DFT results

Formula & Case & Theory & Remark & Electronic energy of the intermediate relative to the separated reactants (with the bond whole and no new group other than water on the metal) [kJ/mol] \\
\hline
H₃O⁺-mediated Ga–P bond hydrolysis in Ga(OH)₂(H₂O)–PH₂ (GaP cluster model) in aqueous solution & with 4 extra water molecules treated explicitly, 1 mol L⁻¹ etchant, via hydrolysis & ωB97M-V/SMD//B3LYP-D4 & this method missed its lab check; includes the metal's uptake of water; the metal may hold too few waters & -74.1 \\